| formula | case | theory | remark | zero-point energy correction to the forward activation energy, with hydrogen [eV] | zero-point energy contribution to the forward reaction barrier for deuterium [eV] | zero-point energy correction to the reverse barrier for hydrogen [eV] | change in reverse barrier height due to zero-point energy, D case [eV] | reaction ZPE change, products minus reactants, with ¹H [eV] | ΔZPE of reaction for D [eV] |
|---|---|---|---|---|---|---|---|---|---|
| threefold-coordinated O with a dangling bond (bonded to three Hf) near the a-HfO2/monolayer-WS2 interface | 1.8 Å into the amorphous HfO2 from interface 1, total charge 0, reaction: O-H → bare O + H on a nearby anion | r2SCAN+rVV10 | one path at one site in one model; only H's modes are counted; not checked against measurements | -0.140 | -0.099 | -0.130 | -0.092 | -0.010 | -0.007 |
| Ge DB (Ge_2Si back-bonded) near SiO2/relaxed Si0.25Ge0.75(001) | 0.5 Å into the Si0.25Ge0.75 from interface 2, total charge 0, reaction: Ge• + HF → Ge-F + H | r2SCAN meta-GGA | one path at one site in one model; a route with other bond changes is lower; only H's modes are counted; not checked against measurements | -0.270 | -0.191 | -0.013 | -0.009 | -0.257 | -0.182 |
| V_N near the interface of coherently strained Al0.5Ga0.5N on GaN(0001) | 1.6 Å into the GaN from interface 1, the Ga face, (0001), of GaN against Al0.5Ga0.5N, total charge +2, reaction: H in the N vacancy → the vacancy + H on a nearby anion | r2SCAN meta-GGA | one path at one site in one model; only H's modes are counted; not checked against measurements | 0.011 | 0.008 | -0.157 | -0.111 | 0.168 | 0.119 |
| non-defective O atom near the interface of amorphous Al2O3 on SnO(001) | 3.8 Å into the amorphous Al2O3 from interface 2, total charge +1, reaction: O-H → H on another O, sought towards the channel's middle | r2SCAN+rVV10 | one path at one site in one model; only H's modes are counted; not checked against measurements | -0.122 | -0.086 | -0.121 | -0.086 | -0.001 | -0.001 |
| a Si dangling bond (backed by three Si) near the interface of SiO2 on Si(001) | 0.7 Å into the Si from interface 2, total charge -1, reaction: Si-H + H in a bond of the channel → bare Si + H2 | r2SCAN meta-GGA | one path at one site in one model; the bonds that change differ from those named; only H's modes are counted, with one too many at the saddle; the same calculation in HSE06 missed its lab check | -0.097 | -0.068 | 0.004 | 0.003 | -0.101 | -0.071 |